Computed values

Compound, Case, Theory, Remark, Result
N_O defect near the interface between amorphous HfO2 and the amorphous InGaZn4O7 beneath it, at a depth of 0.5 Å in amorphous InGaZn4O7 from interface 1, HISS, one site in one model; the defect moves or rebonds away from this site; its depth differs with its charge; the same calculation in HSE06 missed its lab check, (+5/+3) charge transition level above the a-InGaZn4O7 VBM 1.99 eV
extra O atom at an interstitial site near the amorphous Al2O3/amorphous InGaZn4O7 interface, "6.7 Å into amorphous InGaZn4O7 from interface 1, bonded to 2 O at charge +2 and to 1 Ga + 1 In + 2 Zn at charge -2", HSE, one site in one model; a metastable level; the glass itself may hold the carrier; this method missed its lab check, "(-1/-2) charge transition level above the a-InGaZn4O7 VBM 0.99 eV; trap depth below the conduction band of amorphous InGaZn4O7, -1/-2 transition 1.49 eV; (-1/-2) charge transition level above the a-Al2O3 VBM 0.65 eV; trap depth below the conduction band of amorphous Al2O3, -1/-2 transition 4.79 eV"